Computed values

Task: estimate the B3LYP-D4/C-PCM result for the second transition state in the aqueous oxidation of the Ge-Ge bond of GeHF2-GeH3 (a cluster model of germanium) by peracetic acid (3 further explicit waters, etchant at 1 mol/L, multistep oxidation; at this point: 2 Ge-O bonds form, Ge-Ge breaks and O-O breaks).
Answer: germanium–germanium separation along the bond to the leaving group 2.576 Å, imaginary frequency (absolute value) 474 1/cm, germanium–oxygen separation along the forming bond 3.226 Å and forming bond–leaving group bond angle 107 °

Q: What does B3LYP-D4/C-PCM give for the second transition state in the aqueous oxidation of the Ge-Ge bond of Ge(OH)3-GeH3 (a cluster model of germanium) by HO2⁻ (3 further explicit waters, etchant at 1 mol/L, multistep oxidation; at this point: Ge-O forms, Ge-Ge breaks, O-O breaks and 2 H transfers)?
A: The germanium–germanium separation along the bond to the leaving group is 2.600 Å and the imaginary frequency (absolute value) is 504 1/cm.

Q: What does B3LYP-D4/C-PCM give for the second transition state in the aqueous cleavage of the Ge-Ge bond of Ge(GeH3)(OH)2-GeH3 (a cluster model of germanium) by water (helped by HF) (3 further explicit waters, etchant at 1 mol/L, direct path with no adduct; at this point: 2 H transfers)?
A: The germanium–germanium separation along the bond to the leaving group is 4.326 Å and the imaginary frequency (absolute value) is 570 1/cm.

Q: What does B3LYP-D4/C-PCM give for the second intermediate in the aqueous cleavage of the Ge-Ge bond of GeF3-GeH3 (a cluster model of germanium) by HF2⁻ (3 further explicit waters, etchant at 1 mol/L, associative path; at this point: adduct)?
A: The germanium–germanium separation along the bond to the leaving group is 2.451 Å.

Q: What does B3LYP-D4/C-PCM give for the transition state in the aqueous cleavage of the Ge-Ge bond of Ge(SiH3)2(OH)-GeH3 (a cluster model of SiGe) by HF (3 further explicit waters, etchant at 1 mol/L, direct path with no adduct; at this point: Ge-F forms, Ge-Ge breaks and 4 H transfers)?
A: The germanium–germanium separation along the bond to the leaving group is 3.475 Å, the imaginary frequency (absolute value) is 659 1/cm, the germanium–fluorine separation along the forming bond is 1.836 Å and the forming bond–leaving group bond angle is 170 °.

Task: estimate the B3LYP-D4/C-PCM result for the third transition state in the aqueous oxidation of the Ge-Ge bond of GeF3-GeH3 (a cluster model of germanium) by HO2⁻ (3 further explicit waters, etchant at 1 mol/L, multistep oxidation; at this point: Ge-O breaks and 2 H transfers).
Answer: germanium–germanium separation along the bond to the leaving group 2.457 Å and imaginary frequency (absolute value) 605 1/cm

Q: What does B3LYP-D4/C-PCM give for the third transition state in the aqueous cleavage of the Ge-Ge bond of Ge(OH)2-Ge on an edge of a ten-atom cage cut from germanium and capped with H, as on a (100) face (a cluster model of germanium) by HF (3 further explicit waters, etchant at 1 mol/L, associative path; at this point: H transfer)?
A: The germanium–germanium separation along the bond to the leaving group is 4.229 Å and the imaginary frequency (absolute value) is 605 1/cm.

Q: What does B3LYP-D4/C-PCM give for the second intermediate in the aqueous cleavage of the Ge-Ge bond of GeH(GeH3)F-GeH3 (a cluster model of germanium) by HF2⁻ (3 further explicit waters, etchant at 1 mol/L, associative path; at this point: with the bond broken and a new group on the center)?
A: The germanium–germanium separation along the bond to the leaving group is 3.869 Å.

Task: estimate the B3LYP-D4/C-PCM result for the first transition state in the aqueous cleavage of the Ge-Ge bond of GeH2(GeH3)-GeH3 (a cluster model of germanium) by H3PO4 (3 further explicit waters, etchant at 1 mol/L, direct path with no adduct; at this point: Ge-O forms, Ge-Ge breaks and H transfer).
Answer: germanium–germanium separation along the bond to the leaving group 3.558 Å, imaginary frequency (absolute value) 109 1/cm, germanium–oxygen separation along the forming bond 1.915 Å and forming bond–leaving group bond angle 166 °

Q: What does B3LYP-D4/C-PCM give for the first transition state in the aqueous cleavage of the Ge-Ge bond of Ge(GeH3)(OH)2-GeH3 (a cluster model of germanium) by HCl (3 further explicit waters, etchant at 1 mol/L, its parts already together, direct path with no adduct; at this point: Ge-Cl forms and Ge-Ge breaks)?
A: The germanium–germanium separation along the bond to the leaving group is 3.422 Å, the imaginary frequency (absolute value) is 31 1/cm, the germanium–chlorine separation along the forming bond is 2.219 Å and the forming bond–leaving group bond angle is 167 °.

Q: What does B3LYP-D4/C-PCM give for the third transition state in the aqueous cleavage of the Ge-Ge bond of Ge(GeH3)(OH)2-GeH3 (a cluster model of germanium) by HF with H3O⁺ (3 further explicit waters, etchant at 1 mol/L, its parts already together, associative path; at this point: 2 H transfers)?
A: The germanium–germanium separation along the bond to the leaving group is 4.219 Å and the imaginary frequency (absolute value) is 578 1/cm.

Task: estimate the B3LYP-D4/C-PCM result for the second transition state in the aqueous oxidation of the Ge-Ge bond of GeHF2-GeH3 (a cluster model of germanium) by HO2⁻ (3 further explicit waters, etchant at 1 mol/L, multistep oxidation; at this point: Ge-O forms, Ge-Ge breaks, O-O breaks and H transfer).
Answer: germanium–germanium separation along the bond to the leaving group 2.599 Å and imaginary frequency (absolute value) 504 1/cm

Task: estimate the B3LYP-D4/C-PCM result for the second intermediate in the aqueous cleavage of the Ge-Ge bond of GeH3-GeH3 (a cluster model of germanium) by F⁻ (3 further explicit waters, etchant at 1 mol/L, direct path with no adduct; at this point: with the bond broken and a new group on the center).
Answer: germanium–germanium separation along the bond to the leaving group 4.344 Å

Task: estimate the B3LYP-D4/C-PCM result for the transition state in the aqueous oxidation of the Ge-Ge bond of GeH(SiH3)2-GeH3 (a cluster model of SiGe) by H2O2 (3 further explicit waters, etchant at 1 mol/L, one-step oxidation; at this point: 2 Ge-O bonds form, Ge-Ge breaks, O-O breaks and 4 H transfers).
Answer: germanium–germanium separation along the bond to the leaving group 2.633 Å, imaginary frequency (absolute value) 554 1/cm, germanium–oxygen separation along the forming bond 2.517 Å and forming bond–leaving group bond angle 52 °

Q: What does B3LYP-D4/C-PCM give for the first transition state in the aqueous cleavage of the Ge-Ge bond of GeH(SiH3)2-GeH3 (a cluster model of SiGe) by HF2⁻ (3 further explicit waters, etchant at 1 mol/L, direct path with no adduct; at this point: Ge-F forms and Ge-Ge breaks)?
A: The germanium–germanium separation along the bond to the leaving group is 3.794 Å, the imaginary frequency (absolute value) is 49 1/cm, the germanium–fluorine separation along the forming bond is 1.863 Å and the forming bond–leaving group bond angle is 144 °.

Q: What does B3LYP-D4/C-PCM give for the intermediate in the aqueous cleavage of the Ge-Ge bond of GeH(GeH3)(OH)-GeH3 (a cluster model of germanium) by F⁻ (3 further explicit waters, etchant at 1 mol/L, direct path with no adduct; at this point: with the bond broken and a new group on the center)?
A: The germanium–germanium separation along the bond to the leaving group is 4.186 Å, the new Ge–F bond length is 1.829 Å and the angle subtended at the central atom by the added group and the leaving group is 95 °.

Task: estimate the B3LYP-D4/C-PCM result for the second transition state in the aqueous cleavage of the Ge-Ge bond of Ge(GeH3)F2-GeH3 (a cluster model of germanium) by HF2⁻ (3 further explicit waters, etchant at 1 mol/L, associative path; at this point: Ge-F forms, Ge-Ge breaks and H transfer) (remark: the vibrations don't confirm a saddle).
Answer: germanium–germanium separation along the bond to the leaving group 3.748 Å, imaginary frequency (absolute value) 29 1/cm, germanium–fluorine separation along the forming bond 2.711 Å and forming bond–leaving group bond angle 94 °

Q: What does B3LYP-D4/C-PCM give for the fifth transition state in the aqueous oxidation of the Ge-Ge bond of GeF3-GeH3 (a cluster model of germanium) by HO2⁻ (3 further explicit waters, etchant at 1 mol/L, multistep oxidation; at this point: Ge-O forms and Ge-O breaks) (remark: the vibrations don't confirm a saddle)?
A: The germanium–germanium separation along the bond to the leaving group is 2.443 Å, the imaginary frequency (absolute value) is 23 1/cm, the germanium–oxygen separation along the forming bond is 2.467 Å and the forming bond–leaving group bond angle is 82 °.

Task: estimate the B3LYP-D4/C-PCM result for the transition state in the aqueous cleavage of the Ge-Ge bond of GeH2(GeH3)-GeH3 (a cluster model of germanium) by HCl (3 further explicit waters, etchant at 1 mol/L, its parts already together, direct path with no adduct; at this point: Ge-Cl forms, Ge-Ge breaks and 2 H transfers).
Answer: germanium–germanium separation along the bond to the leaving group 3.429 Å, imaginary frequency (absolute value) 466 1/cm, germanium–chlorine separation along the forming bond 2.293 Å and forming bond–leaving group bond angle 168 °

Task: estimate the B3LYP-D4/C-PCM result for the second transition state in the aqueous oxidation of the Ge-Ge bond of Ge(GeH3)(OH)2-GeH3 (a cluster model of germanium) by peracetic acid (3 further explicit waters, etchant at 1 mol/L, multistep oxidation; at this point: Ge-O forms, Ge-Ge breaks and O-O breaks).
Answer: germanium–germanium separation along the bond to the leaving group 2.563 Å and imaginary frequency (absolute value) 489 1/cm

Task: estimate the B3LYP-D4/C-PCM result for the third transition state in the aqueous cleavage of the Ge-Ge bond of GeH3-GeH3 (a cluster model of germanium) by F⁻ (3 further explicit waters, etchant at 1 mol/L, direct path with no adduct; at this point: H transfer).
Answer: germanium–germanium separation along the bond to the leaving group 4.191 Å and imaginary frequency (absolute value) 1378 1/cm

Task: estimate the B3LYP-D4/C-PCM result for the intermediate in the aqueous oxidation of the Ge-Ge bond of GeH(GeH3)F-GeH3 (a cluster model of germanium) by HO2⁻ (3 further explicit waters, etchant at 1 mol/L, multistep oxidation; at this point: adduct).
Answer: germanium–germanium separation along the bond to the leaving group 2.436 Å, new Ge–O bond length 2.023 Å and angle subtended at the central atom by the added group and the leaving group 97 °

Q: What does B3LYP-D4/C-PCM give for the GeH2(OH)–GeH3 molecule in water (unreacted, with the bond to be attacked shown as a dash)?
A: The germanium–germanium separation along the bond to the leaving group is 2.438 Å.

Task: estimate the B3LYP-D4/C-PCM result for the second transition state in the aqueous cleavage of the Ge-Ge bond of Ge(GeH3)(OH)2-GeH3 (a cluster model of germanium) by HF2⁻ with NH4⁺ (3 further explicit waters, etchant at 1 mol/L, its parts already together, direct path with no adduct; at this point: H transfer).
Answer: germanium–germanium separation along the bond to the leaving group 4.225 Å and imaginary frequency (absolute value) 1004 1/cm